Simulation summary

slab model of the orthorhombic Pbcn Hf0.5Zr0.5O2 (111) surface (free-standing, 5 cation layers), cations ordered in alternating Hf and Zr planes, 1 HF added to each face of the 48 Å² surface cell, Miller indices for a 4.9 × 5.7 × 5.2 Å cell | r²SCAN+rVV10 (remark: not checked against measurements; it may have no barrier to the lower form; sensitive to the arrangement of H; only metastable) | effective coordination number (ECN) in cation layer 1, counting from the face with higher E_vac 5.1 | effective coordination number (ECN) in cation layer 2, counting from the face with higher E_vac 5.8 | effective coordination number (ECN) in cation layer 3, counting from the face with higher E_vac 5.8 | effective coordination number (ECN) in cation layer 4, counting from the face with higher E_vac 5.8 | effective coordination number (ECN) in cation layer 5, counting from the face with higher E_vac 5.1
a free-standing (110) film of 8 cation layers cut from monoclinic (P21/c) HfO2, with 3 HCl taken up on each face per 38 Å² cell | r²SCAN+rVV10 (remark: not checked against measurements) | effective CN in cation plane 1, numbered from the surface inward and averaged over both faces 6.6 | effective CN in cation plane 2, numbered from the surface inward and averaged over both faces 6.7 | effective CN in cation plane 3, numbered from the surface inward and averaged over both faces 6.7 | effective CN in cation plane 4, numbered from the surface inward and averaged over both faces 6.8